Q: What does r2SCAN+rVV10 give for the etch step (*O)SiF3 + HF(g) + H2O(g) → *OH + H2O(g) + SiF4(g) (HF breaking the last Si-O back bond, with H2O as the proton's relay; once the site has reacted with 2 HF) on amorphous SiO2 slab with an areal density of 4.1 OH per nm² (1.45 nm² cell, Si site starting with 1.56, 1.57 and 1.57 Å bonds to F and one 1.60 Å bond to O) (remark: one patch of a glass that a learned potential made; one site of one small amorphous model; the saddle covers only a later part of the step; the saddle covers only part of the step; the surface is metastable, as it has a lower form)?
A: The Bader charge of the reacting Si atom at the transition state is 3.40 e and the Bader charge of the reacting F atom at the transition state is -0.84 e.